Zr24Sn7RuO64 (#8) was studied in DFT (r2SCAN), where its density equals 6.42 g/cm³, its energy above competing phases equals 66 meV/atom and its cohesive energy equals 6.78 eV/atom. Ag8MnGa7O8S8 (P1) was studied in r2SCANh, where its density equals 5.01 g/cm³ and its energy above competing phases equals 124 meV/atom. Rb4Mg3Cl10 (#139) was studied in r2SCAN+rVV10, where its density equals 2.89 g/cm³, its energy above competing phases equals 0 meV/atom and its cohesive energy equals 3.58 eV/atom. Within DFT (r2SCAN), β-Au2CuAl is found to have a density of 13.31 g/cm³, an energy above competing phases of -2 meV/atom, a cohesive energy of 3.84 eV/atom and a states at Fermi level of 0.25 per eV per atom. CsPt4Si4 (#97) was studied in DFT (r2SCAN), where its density equals 9.89 g/cm³, its cohesive energy equals 5.10 eV/atom and its states at Fermi level equals 0.302 per eV per atom. Within r2SCAN+rVV10, TlSbO3 (#160) is found to have a density of 8.50 g/cm³, an energy above competing phases of 28 meV/atom and a cohesive energy of 4.14 eV/atom. Within r2SCAN+rVV10, PbGd4Se3 (#166) is found to have a density of 8.52 g/cm³, an energy above competing phases of 35 meV/atom, a cohesive energy of 5.24 eV/atom and a states at Fermi level of 0.46 per eV per atom. Sb2TeSe2 (#160) was studied in r2SCAN+rVV10, where its density equals 6.03 g/cm³, its energy above competing phases equals 10 meV/atom and its cohesive energy equals 2.91 eV/atom. Within DFT (r2SCAN), Ti21Mo7N30 (#162) is found to have a density of 6.15 g/cm³, an energy above competing phases of 61 meV/atom, a cohesive energy of 6.37 eV/atom and a states at Fermi level of 0.43 per eV per atom. Within r2SCAN+rVV10, AgZn2AlTe4 (#111) is found to have a density of 5.52 g/cm³ and a cohesive energy of 2.98 eV/atom. Within DFT (r2SCAN), Mg2Ta2Mo3Si2N10 (P3m1) is found to have a density of 7.59 g/cm³, an energy above competing phases of 44 meV/atom, a cohesive energy of 6.01 eV/atom and a states at Fermi level of 0.13 per eV per atom. Within DFT (r2SCAN), ThRuTe (F-43m) is found to have a density of 10.26 g/cm³, an energy above competing phases of 95 meV/atom and a cohesive energy of 5.68 eV/atom. Within DFT (r2SCAN), NaTa7Nb2C9 (#123) is found to have a density of 11.48 g/cm³, an energy above competing phases of 68 meV/atom, a cohesive energy of 7.86 eV/atom and a states at Fermi level of 0.28 per eV per atom. RhBi3 (Im-3) was studied in r2SCAN+rVV10, where its density equals 10.77 g/cm³, its cohesive energy equals 3.54 eV/atom and its states at Fermi level equals 0.06 per eV per atom. When RhBi3 (Pnma) is measured, the density is 11.34 g/cm³ (powder, 293 K, annealed at 250 C, immersion in CCl4). Ni7FeO8 (#139) was studied in r2SCAN+U, where its density equals 6.65 g/cm³ and its energy above competing phases equals 23 meV/atom. AsI3 (#148) was studied in r2SCAN+rVV10, where its density equals 5.01 g/cm³, its energy above competing phases equals -77 meV/atom and its cohesive energy equals 2.05 eV/atom. When AsI3 (R-3) is measured, the density is 4.73 g/cm³ (hexagonal, 298 K) and the cohesive energy is 1.76 eV per atom (heats of formation). Zr5B4As2N2 (#164) was studied in DFT (r2SCAN), where its density equals 6.24 g/cm³, its energy above competing phases equals 217 meV/atom, its cohesive energy equals 6.42 eV/atom and its states at Fermi level equals 0.26 per eV per atom. Within DFT (r2SCAN), Ca4CuHf3O12 (#2) is found to have a density of 6.47 g/cm³, a cohesive energy of 6.35 eV/atom and a states at Fermi level of 0.135 per eV per atom. Ca5Sn2As6 (#10) was studied in DFT (r2SCAN), where its density equals 4.37 g/cm³, its energy above competing phases equals 10 meV/atom and its cohesive energy equals 3.65 eV/atom. ScWN (#129) was studied in DFT (r2SCAN), where its density equals 10.13 g/cm³, its energy above competing phases equals 176 meV/atom, its cohesive energy equals 6.87 eV/atom and its states at Fermi level equals 0.28 per eV per atom. Within r2SCAN+rVV10, TiNb2S9 (#11) is found to have a density of 3.81 g/cm³, an energy above competing phases of 6 meV/atom and a cohesive energy of 4.88 eV/atom. RbBaBiF6 (#143) was studied in r2SCAN+U, where its density equals 5.84 g/cm³ and its energy above competing phases equals 2 meV/atom. Ta2ReB2 (#59) was studied in DFT (PBEsol), where its density equals 16.05 g/cm³, its energy above competing phases equals 73 meV/atom and its states at Fermi level equals 0.40 per eV per atom. Rb3Ta2As4O12I (#14) was studied in DFT (r2SCAN), where its density equals 4.75 g/cm³ and its cohesive energy equals 4.97 eV/atom. Within DFT (r2SCAN), RaAl4 (#139) is found to have a density of 4.49 g/cm³, an energy above competing phases of -81 meV/atom, a cohesive energy of 3.35 eV/atom and a states at Fermi level of 0.23 per eV per atom. RuCuGe2 (Pmn21) was studied in DFT (r2SCAN), where its density equals 8.75 g/cm³, its energy above competing phases equals 124 meV/atom, its cohesive energy equals 4.57 eV/atom and its states at Fermi level equals 0.45 per eV per atom. Within DFT (r2SCAN), LiAlC (#186) (spin-restricted) is found to have a density of 2.60 g/cm³ and a cohesive energy of 4.33 eV/atom. Within r2SCAN+U+rVV10, MoF3 (Pm-3m) is found to have a density of 3.68 g/cm³ and an energy above competing phases of 51 meV/atom. Measurements on MoF3 (R-3c) find a density of 4.64 g/cm³. ScVO3 (Pnma) was studied in r2SCAN+U, where its density equals 4.62 g/cm³ and its energy above competing phases equals 35 meV/atom. Ga5V4O16(PO4)·H2O (P1) was studied in HSEsol, where its density equals 2.78 g/cm³ and its energy above competing phases equals 24 meV/atom. LaNi2P2 (#139) was studied in DFT (r2SCAN), where its density equals 6.84 g/cm³, its cohesive energy equals 5.05 eV/atom and its states at Fermi level equals 0.391 per eV per atom. Ba2BiO (I4/mcm) was studied in r2SCAN+rVV10, where its density equals 6.34 g/cm³, its energy above competing phases equals -39 meV/atom, its cohesive energy equals 4.48 eV/atom and its states at Fermi level equals 0.11 per eV per atom.